- tetragonal Hf5Rh4Cu (1 1 0) (space group P4/mmm), t_film = 9.2 Å: optB88-vdW WF 4.33 eV